Calculated properties

When Sc(N(CH₃)₂)3(g) + NH₂(g) → Sc(CH₃NCH₂)(N(CH₃)₂)2(g) + NH₃(g) is calculated with r²SCAN-D4//ωB97X-D3(BJ) (remark: the same calculation in ωB97M-V missed its lab check on transition metals' reaction enthalpies), the H(products) − H(reactants) at 298 K is -106.9 kJ/mol.

When the gas-phase ligand exchange NbI5 + BCl3 → NbClI4 + BCl2I is calculated with CCSD(T)//ωB97X-D3(BJ) (remark: not checked against measurements), the H(products) − H(reactants) at 298 K is 22.6 kJ/mol.

When the gas-phase ligand exchange Ti(N(CH3)2)2Cl2 + Zn(C2H5)2 → Ti(N(CH3)2)2(C2H5)Cl + Zn(C2H5)Cl is calculated with ωB97M-V//ωB97X-D3(BJ) (remark: not checked against measurements), the H(products) − H(reactants) at 298 K is 22.3 kJ/mol, the reaction Gibbs free energy (T = 100 °C, p = 1 bar) is 24.3 kJ/mol, the reaction Gibbs free energy (T = 200 °C, p = 1 bar) is 24.8 kJ/mol, the reaction Gibbs free energy (T = 300 °C, p = 1 bar) is 25.3 kJ/mol and the reaction Gibbs free energy (T = 400 °C, p = 1 bar) is 25.8 kJ/mol.

We ran PW6B95-D3(BJ)//ωB97X-D3(BJ) on gas-phase abstraction from TaBr₅ by GeH₃ to form TaBr₄ and GeH₃Br (remark: the same calculation in ωB97M-V missed its lab check on transition metals' reaction enthalpies; strong spin-orbit coupling is left out) and found that its H(products) − H(reactants) at 298 K is -75.2 kJ/mol.

We ran PBE0-D3(BJ)//ωB97X-D3(BJ) on the gas-phase protolysis Cu(P(CH3)3)(acac) + HI → Cu(P(CH3)3)I + Hacac (Hacac: acetylacetone (enol), acac: acetylacetonate) (remark: the same calculation in ωB97M-V missed its lab check on transition metals' reaction enthalpies) and found that its H(products) − H(reactants) at 298 K is -84.1 kJ/mol.

We ran ωB97M-V//ωB97X-D3(BJ) on MoBr₄ + SiCl₂ → Mo(SiBrCl₂)Br₃ (insertion, gas phase) (remark: this method missed its lab check on transition metals' reaction enthalpies) and found that its H(products) − H(reactants) at 298 K is -144.4 kJ/mol, its reaction Gibbs free energy (T = 100 °C, p = 1 bar) is -81.8 kJ/mol, its reaction Gibbs free energy (T = 200 °C, p = 1 bar) is -64.1 kJ/mol, its reaction Gibbs free energy (T = 300 °C, p = 1 bar) is -46.4 kJ/mol and its reaction Gibbs free energy (T = 400 °C, p = 1 bar) is -28.8 kJ/mol.

We ran PBE0-D3(BJ)//ωB97X-D3(BJ) on the gas-phase reaction GeCl₄ + PH₃ → GeCl₃PH₂ + HCl and found that its H(products) − H(reactants) at 298 K is 20.5 kJ/mol.

When the ligand-exchange reaction SiH₃N(CH₃)₂(g) + In(CH₃)₃(g) → SiH₂(CH₃)(N(CH₃)₂)(g) + InH(CH₃)₂(g) is calculated with ωB97M-V//ωB97X-D3(BJ) (remark: not checked against measurements), the H(products) − H(reactants) at 298 K is -28.8 kJ/mol, the reaction Gibbs free energy (T = 100 °C, p = 1 bar) is -22.9 kJ/mol, the reaction Gibbs free energy (T = 200 °C, p = 1 bar) is -21.6 kJ/mol, the reaction Gibbs free energy (T = 300 °C, p = 1 bar) is -20.3 kJ/mol and the reaction Gibbs free energy (T = 400 °C, p = 1 bar) is -19.1 kJ/mol.